DFT results

the H-transfer step from adsorbed CHNH2 to the Ir(111) surface, CHNH2* → CHNH* + H* was studied in RPBE//rev-vdW-DF2, where its ETS − EIS, with the adsorbed reactant as initial state equals 1.20 eV.